formula, space group, theory, magnetic moment per atom [μB/atom]
NaCdCl3, R-3m, HSE06+D3, 0.00
MnF3, C2/m, r²SCAN+U, 1.00
Sc4Ru7Ge6, Im-3m, DFT (r2SCAN), 0.00
LiAlSi2O6, Aea2, DFT (r2SCAN), 0.00